Computed values

r²SCAN+SOC gives BSi2As in I-42d, no. 122 a heat of formation of -0.10 eV/atom.
DFT (PBEsol) gives LuLaSi2O7 in C2, no. 5 a Debye temperature from elastic wave velocities of 425.8 K.
r2SCAN meta-GGA predicts that ZnCaSi in C2/m, no. 12 (on the lattice of CaZnAl) has a ρ(300 K) of 58.9 μΩ cm.
r2SCAN meta-GGA predicts that Cu2ZrS3 in C2/m (remark: doubtful) has a harmonic average of the effective mass of holes over crystal directions of 1.077 m₀.
r2SCAN meta-GGA gives ZnAgCd2 in P4mm, no. 99 (on the lattice of Au2AgZn) an average nearest-neighbor distance of 2.723 Å and a first-shell ⟨d⟩ at the Cd site of 2.945 Å.
CHGNet 0.3.0 (machine-learned potential) predicts that ordered GaP0.25Sb0.75 in Cm, no. 8 has a lowest ω_opt(Γ) (< 0 if imaginary) of 37.07 cm^-1.
r2SCAN meta-GGA predicts that VZr2HfN2 in Amm2, no. 38 has a DOS near E_F (about ±0.4 eV) of 0.541 states/eV per atom and a maximum zone-centre vibrational frequency of the computational cell of 551.3 cm^-1.
DFT (PBEsol) gives AgNiTe in P4/nmm, no. 129 (on the lattice of NiCuTe) a DOS near E_F (about ±0.2 eV) of 0.407 states/eV per atom, an intraband plasma frequency ω_p (isotropic average) of 5.054 eV, a free-carrier plasma energy in the ab plane of 5.289 eV, a c-axis unscreened plasma energy of 4.548 eV, a direction-averaged ρλ of 12.03 10⁻¹⁶ Ω m² and a resistivity–mean free path product in the basal plane of 11.05 10⁻¹⁶ Ω m².
HSE06 hybrid DFT predicts that Au2AgGa in R-3m has a theoretical E_g of 0.00 eV.
HSE06 hybrid DFT predicts that hexagonal FeGe (+3% biaxial strain in the (10-10) plane) has a lowest ω_opt(Γ) (< 0 if imaginary) of 88.89 cm^-1.
DFT-LDA gives AlMnH6 in R-3, no. 148 a DOS near E_F (about ±0.2 eV) of 0.469 states/eV per atom, a spin polarization around the Fermi energy of -87.27 % and a largest atomic spin magnetic moment of 1.581 μB.
r2SCAN meta-GGA gives tetragonal perovskite RuSrO3 in I4/mcm, no. 140 (-1% biaxial strain in the (110) plane) an ε_zz (z normal to the (110) plane) of 0.654 %.
GW (G0W0 from PBEsol) gives Al2GaIn3As6 in P-4m2, no. 115 a theoretical E_g of 1.03 eV.
r²SCAN+D3(BJ) gives Bi3Ga2AlRb3H3 in R3, no. 146 a harmonic average of the effective mass of holes over crystal directions of 0.059 m₀.
SevenNet-l3i5 (machine-learned potential) predicts that PdPtAgHf in Pmmm, no. 47 (remark: doubtful: it relaxed to a cell whose proportions differ from the given one's by over 8%) has a heat of formation of -0.62 eV/atom.
PET-OMAD-S (machine-learned potential) gives CuRhZrSc in F-43m, no. 216 a lowest ω_opt(Γ) (< 0 if imaginary) of 74.90 cm^-1.